{"formula": "trigonal ordered Mg0.25Zn0.75Te(11-20) slab", "sg": "P3m1", "case": "d_slab = 4.3 Å", "xc": "r2SCAN", "ionization energy [eV]": 5.97}
{"formula": "tetragonal Cs3KNa4Se2Te2", "sg": "I4mm", "xc": "PBEsol", "harmonic average of the effective mass of holes over crystal directions [mₑ]": 0.983, "Hill-averaged shear modulus GH [GPa]": 9.05, "VRH-averaged elastic modulus E [GPa]": 23.25, "highest Gamma-point phonon wavenumber of the calculated cell [cm⁻¹]": 200.1, "formation energy referenced to the P4mm phases of K2Na2SeTe and Cs2Na2SeTe [meV/atom]": 4.080, "Poisson's ratio νH in the Hill approximation": 0.285}
{"formula": "tetragonal Y4SiGeS2", "sg": "I-4m2", "case": "Bi substitutional on Ge, 1/4 substitution", "xc": "HSEsol", "D(E) averaged from about 0.4 eV below to about 0.4 eV above EF [states/eV per atom]": 0.127}
{"formula": "rhombohedral TiCoSi4", "sg": "R-3m", "case": "Ni substitutional on Si (6-fold site), 1/16 substitution", "xc": "r2SCAN", "unit-cell edge length a [Å]": 3.606, "unit cell dimension c [Å]": 23.02, "mean dopant–neighbour distance over the 6 closest atoms [Å]": 2.361, "change in cell volume per atom [%]": -0.276}
{"formula": "In3Cu2Co2Sb3", "sg": "P3m1", "xc": "r2SCAN", "D(E) averaged from about 0.2 eV below to about 0.2 eV above EF [states/eV per atom]": 0.429}
{"formula": "cubic Nb(111) slab", "sg": "Fd-3m", "case": "d_slab = 15.4 Å", "xc": "MACE-MPA-0 (machine-learned potential)", "surface energy per unit area [J m⁻²]": 2.00, "expt.": "Nb (Im-3m): mean surface energy = 2.1 J/m² (high temperature, printed temperature unit doubtful)"}
{"formula": "VWMoGe6", "sg": "Fmm2", "case": "(100) surface, 9.3 Å film", "xc": "r²SCAN+rVV10", "WF [eV]": 4.39}
{"formula": "monoclinic Zr8N3O2", "sg": "C2/m", "case": "Hf substitutional on Zr (next to 2 N and 2 O), 1/16 substitution", "xc": "WC", "D(E) averaged from about 0.4 eV below to about 0.4 eV above EF [states/eV per atom]": 0.524}